hybrid DFT (HSE06) run on Sr2Mg2SiGe (P4mm), neutral Si vacancy, 24-atom cell finished: density of states within about 0.4 eV of the Fermi level = 0.285 states/eV per atom
SG4 run on tetragonal TiCu2Sb (P4/mmm) finished: density of states within about 0.4 eV of the Fermi level = 0.492 states/eV per atom
MS0 run on monoclinic Pd3NiSi4 (Pm), neutral vacant palladium site (site 2 of 3), 32-atom cell finished: density of states within about 0.4 eV of the Fermi level = 0.280 states/eV per atom
optB86b-vdW run on SrCaRh2Ge2 (P4mm), Ta substituting for Ca, 1 in 4 finished: density of states within about 0.4 eV of the Fermi level = 0.556 states/eV per atom
hybrid DFT (HSE06) run on monoclinic Co5Ni2Al5 (C2), neutral antisite cobalt on the aluminum sublattice (next to 8 Al, 2 Co and 2 Ni), 36-atom cell (remark: doubtful: the cells may be in different spin or electronic states, so their differences needn't come from the stated change) finished: density of states within about 0.4 eV of the Fermi level = 0.239 states/eV per atom, spin polarisation near the Fermi level = -23.98 %, net spin moment of the cell = 29.43 μB, largest spin moment on one atom = 2.076 μB
HSEsol run on orthorhombic Sc4Ga3Ge (Pmm2), lithium dopant on a gallium site (site 1 of 3), 1 in 12 finished: density of states within about 0.4 eV of the Fermi level = 0.589 states/eV per atom
hybrid DFT (HSE06) run on B2 nickel monoaluminide, cadmium dopant on a nickel site, 1 in 16 finished: density of states within about 0.4 eV of the Fermi level = 0.294 states/eV per atom
DFT (r2SCAN) run on trigonal MoMnInC (P-3m1), magnesium dopant on a manganese site, 1 in 8 finished: density of states within about 0.4 eV of the Fermi level = 0.470 states/eV per atom, spin polarisation near the Fermi level = -4.55 %, net spin moment of the cell = 15.4 μB, largest spin moment on one atom = 2.644 μB